First-principles data

- C₂NbTa in P6̄m2, +0.8% equibiaxial strain in (0001): PBE frequency of the lowest Γ-point optical mode (negative values denote imaginary frequencies) 199.6 cm^-1
- Br₆CaLaNa in P312: AM05 frequency of the lowest Γ-point optical mode (negative values denote imaginary frequencies) 20.78 cm^-1
- InP₂Ti in P4/mmm: SevenNet-l3i5 (machine-learned potential) frequency of the lowest Γ-point optical mode (negative values denote imaginary frequencies) -123.0 cm^-1
- Co2NiCu in R3m: MACE-MPA-0 (machine-learned potential) frequency of the lowest Γ-point optical mode (negative values denote imaginary frequencies) 93.15 cm^-1
- Mn2MgF6 in P-3m1: SevenNet-0 (machine-learned potential) (remark: not the ground state) frequency of the lowest Γ-point optical mode (negative values denote imaginary frequencies) 101.6 cm^-1
- HfO₄Si in C2: SevenNet-l3i5 (machine-learned potential) frequency of the lowest Γ-point optical mode (negative values denote imaginary frequencies) 16.39 cm^-1
- L10 CoPt in P4/mmm: PBE frequency of the lowest Γ-point optical mode (negative values denote imaginary frequencies) 150.2 cm^-1
- alpha-NiS in P63/mmc: PBE frequency of the lowest Γ-point optical mode (negative values denote imaginary frequencies) 86.81 cm^-1
- KO4I in I41/a: PBEsol frequency of the lowest Γ-point optical mode (negative values denote imaginary frequencies) 64.33 cm^-1
- Au2Ag3Zn3 in P4mm: PET-MAD-S 1.6 (machine-learned potential) frequency of the lowest Γ-point optical mode (negative values denote imaginary frequencies) 60.24 cm^-1
- half-Heusler LuNiBi in F-43m: PBE frequency of the lowest Γ-point optical mode (negative values denote imaginary frequencies) 124.3 cm^-1
- GaGeN₂ in P6₃/mmc: PET-OMat-S (machine-learned potential) frequency of the lowest Γ-point optical mode (negative values denote imaginary frequencies) 53.87 cm^-1
- Li₂NiS₄V in C2/m: SevenNet-0 (machine-learned potential) frequency of the lowest Γ-point optical mode (negative values denote imaginary frequencies) -25.23 cm^-1
- Na2FBr in R-3m: PBEsol frequency of the lowest Γ-point optical mode (negative values denote imaginary frequencies) 95.06 cm^-1, mean high-frequency relative permittivity 2.586
- ReTaTe₄ in P6̄m2: optB88-vdW frequency of the lowest Γ-point optical mode (negative values denote imaginary frequencies) 15.57 cm^-1
- F₃PY₂ in Cmmm, external pressure of 4 GPa: PBEsol (remark: doubtful: two programs disagree under PBEsol) frequency of the lowest Γ-point optical mode (negative values denote imaginary frequencies) -82.50 cm^-1
- Co₉TaTiW in P4mm: MACE-MPA-0 (machine-learned potential) frequency of the lowest Γ-point optical mode (negative values denote imaginary frequencies) 92.32 cm^-1
- BHf₄NW₂ in P3̄m1: MACE-MPA-0 (machine-learned potential) frequency of the lowest Γ-point optical mode (negative values denote imaginary frequencies) 26.24 cm^-1
- C₂VZr in R3̄m: r2SCAN frequency of the lowest Γ-point optical mode (negative values denote imaginary frequencies) 170.3 cm^-1
- AlGaIn₂Sb₄ in Pmm2: LDA frequency of the lowest Γ-point optical mode (negative values denote imaginary frequencies) 41.00 cm^-1
- GeO₄Si in F4̄3m: MACE-MPA-0 (machine-learned potential) frequency of the lowest Γ-point optical mode (negative values denote imaginary frequencies) -120.5 cm^-1
- WO3 in P4/nmm, -1.6% biaxial strain in the (001) plane: LDA frequency of the lowest Γ-point optical mode (negative values denote imaginary frequencies) -133.8 cm^-1
- beta-N₂SZr₂: r2SCAN frequency of the lowest Γ-point optical mode (negative values denote imaginary frequencies) 71.20 cm^-1, mean high-frequency relative permittivity 8.588, long-wavelength refractive index n∞ averaged over polarisation directions 2.930
- zinc-blende AsIn in F4̄3m, +2% equibiaxial strain in (110): SevenNet-l3i5 (machine-learned potential) frequency of the lowest Γ-point optical mode (negative values denote imaginary frequencies) 190.2 cm^-1